Calculated properties

We ran DFT-HSE06 on V_O–H complex near the a-SiO2/a-InGaZnO4 interface, model 2 (within non-crystalline InGaZnO4, 3.2 Å from interface no. 1) (remark: one site in one model; the passivant doesn't stay bonded at the defect) and found that its net spin moment (charge state +2) is 1 μB, its length of the H atom's shortest bond, to O (charge state +2) is 0.973 Å, its intrinsic atomic orbital (IAO) charge of the H atom (charge state +2) is 0.41 e and its largest Hirshfeld spin of one atom, on Ga (charge state +2) is 0.36 μB.
We ran DFT-HSE06 on an interstitial H atom close to the interface between SiO2 and Si(001) (model no. 3) (depth of 5.6 Å in amorphous SiO2 from interface 1, 1 O neighbor(s) in charge state +1, 1 Si neighbor(s) in charge state -1) (remark: one site in one model) and found that its net spin moment (charge state +1) is 0.00 μB, its length of the H atom's shortest bond, to O (charge state +1) is 1.049 Å and its intrinsic atomic orbital (IAO) charge of the H atom (charge state +1) is 0.39 e.
We ran DFT-HSE06 on an O vacancy near the SiO2/4H-SiC interface on the polar basal-plane faces (amorphous SiO2 on 4H-SiC(000-1) (C face), interface no. 2, 5.3 Å from the interface into the SiO2, site with 2 Si nearest neighbours) (remark: one site in one model) and found that its net spin moment (charge state +1) is 1 μB, its shortest distance across the vacancy, Si-Si (charge state +1) is 5.40 Å and its largest Hirshfeld spin of one atom, on Si (charge state +1) is 0.66 μB.